r²SCAN gives selenium [#13] a total magnetic moment per atom of 0.00 μ_B/atom.